Crystal & Method & Remark & E$_{a}$ relative to separately adsorbed reactants [eV] \\
\hline
the reaction cyclo[C(CHCH)CHCHCHCHCH]* + O* → cyclo[C(CHC)CHCHCHCHCH]* + OH* on Mo(111) & rev-vdW-DF2 & this method missed its lab check & 0.64 \\
RhCl(PF₃)₂* + Zn* -> Rh(PF₃)₂* + ZnCl* on Rh (111) & r2SCAN+rVV10//rev-vdW-DF2 & the same calculation in rev-vdW-DF2 missed its lab check; the saddle is only one stage's, and another may be higher; DFT didn't follow the whole path; the slab's lower magnetic state isn't used; the top lies below the separated reactants or products & 0.19 \\